Simulation summary

HSE06 hybrid DFT gives a Se atom occupying a S lattice site (SeS) (site 2 of 3) in zirconium disulfide (ZrS2) (space group C2/m) (x_Se = 8.33%) a calculated widest gap near the Fermi level of 1.710 eV and a calculated gap between filled and empty levels of 1.710 eV. In experiments on undoped ZrS2 (P-3m1), the band gap is 1.82 eV.
r2SCAN meta-GGA gives a neutral B vacancy defect (VB) in manganese diboride (MnB2) (space group P6/mmm) (supercell of 24 atoms, under manganese-rich conditions) (remark: doubtful: it includes the strain energy of another functional's geometry) a formation energy of 0.30 eV.
GFN1-xTB (tight binding) predicts that a Ta atom occupying a W lattice site (TaW) (next to 6 Se) in a sheet of W2Mo3S2Se8 (x_Ta = 16.7%) has a calculated widest gap near the Fermi level of 1.529 eV and a calculated gap between filled and empty levels of 0.000 eV.
MACE-MPA-0 (machine-learned potential) predicts that a Hf atom occupying a Ca lattice site (HfCa) in calcium platinum silicide (CaPt4Si2) (space group P42/mnm) (on 1 of 4 sublattice sites) has a substitution energy of 0.55 eV.
r2SCAN meta-GGA predicts that a neutral Ga vacancy defect (VGa) (site 1 of 4) in Ga4Al2N5P (space group Cm) (36-atom supercell) has a calculated widest gap near the Fermi level of 0.696 eV and a calculated gap between filled and empty levels of 0.000 eV.
r2SCAN meta-GGA gives Ta4Ir5 (space group I4/mmm) a volume of 15.8 Å³ per atom.
r2SCAN meta-GGA predicts that a neutral Ga vacancy in In4Ga2As5Sb (space group P2) (24-atom cell, from the pure elements) has a formation energy of 3.36 eV.
mBEEF gives a Ge atom occupying a Si lattice site (GeSi) in Cr5BSi3 (space group P63/mcm) (on 1 of 12 sublattice sites) a density of states within about 0.4 eV of the Fermi level of 0.581 states/eV per atom, a spin polarisation near the Fermi level of 2.40 %, a net spin moment of the cell of 20.78 μB and a largest spin moment on one atom of 1.379 μB.
HSE06 hybrid DFT predicts that the Cd2ZnSeTe2 (100) surface (space group Cmc21) (t_film = 19.8 Å) has an ionization potential of 5.89 eV.
HISS gives intermetallic NbRh (space group P4/mmm) a density of states within about 0.4 eV of the Fermi level of 0.696 states/eV per atom.
HSE06 hybrid DFT gives a neutral Cu vacancy defect (VCu) (site 4 of 5) in intermetallic PtCu5 (space group Cm) (supercell of 36 atoms, under copper-rich conditions) (remark: doubtful: it includes the strain energy of another functional's geometry) a formation energy of 1.13 eV.
SOGGA gives WSO2 (space group P4/mmm) (remark: doubtful: the cell and its end members may not have kept one structure) an energy of mixing from WO3 and WS3 in the Pm-3m structure of 18.64 meV/atom.
DFT-LDA predicts that Sn substituting for Sb in a sheet of Cu2Sb2S5 (1 in 8) has a work function of 6.08 eV.
DFT (PBEsol) gives intermetallic NbW2Mo (space group Fm-3m) a volume of 16.0 Å³ per atom.
r2SCAN meta-GGA gives sodium gallium telluride (NaGaTe2) (space group I-42d) a calculated widest gap near the Fermi level of 1.964 eV and a calculated gap between filled and empty levels of 1.964 eV.
DD-r²SCANH predicts that a neutral S self-interstitial (S_i) in Cd6SSe2Te3 (space group P-4m2) (24-atom supercell) has a calculated widest gap near the Fermi level of 1.724 eV and a calculated gap between filled and empty levels of 1.724 eV.